First-principles data

In$_{3}$Al$_{3}$Sb$_{3}$PAs$_{2}$ [Cm, monoclinic], at 2 GPa by DFT (PBE) (remark: doubtful: the gap is so narrow that the bands may be crossed or inverted) => theoretical band gap 0.1 eV
Tl$_{4}$GeSnF$_{12}$ [P$\bar{3}$m1, trigonal] by DFT (LDA) => mean atomic volume 15 Å³/atom
Hg3P2 [Pn-3m] by SevenNet-0 (machine-learned potential) => ΔH$_{f}$ 0.4 eV atom⁻¹
TiAu$_{2}$ [I4/mmm, tetragonal], +1.6% biaxial strain in the (001) plane by DFT (PBE) => magnetization M 0.1 Bohr magnetons per atom
Pt3Se4S2 [R3], +2% biaxial strain in the (0001) plane by PBE+D3(BJ) => E$_{strain}$ 9.568 meV/atom, average in-plane normal stress (+ tensile, − compressive) 3.968 GPa
ZrTiS$_{2}$Se$_{2}$ [P3m1, trigonal], -1% biaxial strain in the (0001) plane by hybrid DFT (HSE06) (remark: doubtful: the step to a band edge, which was taken from another method's bands, may not hold here) => theoretical smallest direct gap 0.755 eV
Pb2TiSnO6 [Fm-3m], +2% uniaxial strain along [110] by revPBE => theoretical band gap 2.5 eV
Lu2GaAlO6 [Cm] by MACE-MPA-0 (machine-learned potential) => bulk modulus B 125 GPa
ScBa$_{2}$Cu$_{3}$O$_{7}$ [Pmmm, orthorhombic] by MACE-MPA-0 (machine-learned potential) => ΔH$_{f}$ -1.9 eV atom⁻¹
Nb3Si4C5Ge2 [Cm] by DFT (PBEsol) => mean atomic volume 12 Å³/atom
GaAl$_{2}$As$_{2}$Sb [P3m1, trigonal] by PET-OMat-S (machine-learned potential) => G$_{H}$ 32.81 GPa, Hill-averaged Young's modulus 82.25 GPa, c$_{11}$ 102.7 GPa, c$_{12}$ 32.81 GPa, c$_{13}$ 28.08 GPa, c$_{33}$ 117.7 GPa
AlAg [R$\bar{3}$m, rhombohedral] by DFT (PBE) => mean atomic volume 17 Å³/atom